crystal; functional; remark; formation energy (gas-phase references: CH4, H2O, H2) [eV]
CCHCCCH(C)O adsorbate on Ru(10-15); optB88-vdW//rev-vdW-DF2; the same calculation in rev-vdW-DF2 missed its lab check; 6.96